Zr3Ni (Pm-3n)
functional: PBEsol
volume: 18.8 Å³ per atom

Cs2RbTl3I6 (C2/m)
functional: r²SCAN
volume: 49.8 Å³ per atom